DFT results

4H hexagonal Ag; PW91; density of states within about 0.2 eV of the Fermi energy: 0.279 states/eV per atom; avg. Fermi velocity v_F: 13.65 10⁵ m/s
Au3Cu in P4/mmm; rev-vdW-DF2; density of states within about 0.2 eV of the Fermi energy: 0.265 states/eV per atom; avg. Fermi velocity v_F: 10.14 10⁵ m/s
hexagonal MoTaC2 in P-6m2, no. 187, Nb_Ta, x_Nb = 11.1%; r²SCAN; a: 2.978 Å; c-axis lattice parameter: 5.697 Å; average of the 6 shortest interatomic distances from the doping site: 2.276 Å; relative change in mean atomic volume: 0.024 %
tetragonal SnZnSb2 in I-42d, no. 122, (110) facet, thickness t = 8.9 Å; GGA-PBEsol; E_vac − E_CBM: 4.48 eV
rhombohedral PtTe in R-3m, no. 166, 2D sheet, 2-layer-thick film; r²SCAN; work function: 4.75 eV
orthorhombic BN in Fmm2, no. 42, 2D sheet, 2-layer-thick film; rev-vdW-DF2; cleaving energy: 0.37 J/m2
rutile SnO2 in P4_2/mnm, no. 136; GGA-PBEsol; a: 4.773 Å; c-axis lattice parameter: 3.217 Å; ρ: 6.830 g/cc; average nearest-neighbor distance ⟨d_NN⟩: 2.067 Å; min. internuclear distance: 2.067 Å [experimental value: a = 4.738, c = 3.188 Å (rutile, 299 K, X-ray diffraction), density = 6.9 g/cm³ (cassiterite, average for mineral)]
GeCrTe3, sheet; GGA-PBE; calculated largest gap near E_F: 0.389 eV; calculated gap between the highest occupied and lowest unoccupied levels: 0.389 eV
tetragonal CuO in P4_2/mmc, no. 131, (101) facet, thickness t = 7.7 Å; GGA-PBE; average nearest-neighbor distance ⟨d_NN⟩: 1.891 Å; geometric slab thickness excluding atomic radii: 6.232 Å; min. internuclear distance: 1.854 Å
rhombohedral NbTaNa2O6 in R3, no. 146; MACE-MPA-0+D3(BJ) (machine-learned potential); volume: 12.1 A^3/atom
monoclinic Sn4Ge3 in C2/m, no. 12, (001) facet, thickness t = 12.1 Å; LDA (VWN); calculated band gap: 0.00 eV
PtNiSi2 in Pmc21, (010) surface, 5.7 Å film; r²SCAN; density of states within about 0.2 eV of the Fermi energy: 0.573 states/eV per atom
monoclinic GeSi2O6 in C2, no. 5, Bi_Ge, 1-in-4 replacement; r²SCAN; total spin moment per cell: 1 Bohr magnetons; highest spin moment of any atom: 0.135 Bohr magnetons
clinoenstatite-type MgGeO3, (001) facet, thickness t = 10.3 Å; GGA-PBE; E_vac − E_CBM: 4.48 eV
rhombohedral GaInS3 in R3c, no. 161; SevenNet-l3i5+D3(BJ) (machine-learned potential) (remark: without LO-TO splitting); maximum zone-center phonon frequency (no LO-TO splitting): 342 cm⁻¹
4H-SiC in P63mc, (10-10) surface, 10.7 Å film, hydrogen-capped; PBE0@PBE; ionisation energy: 5.97 eV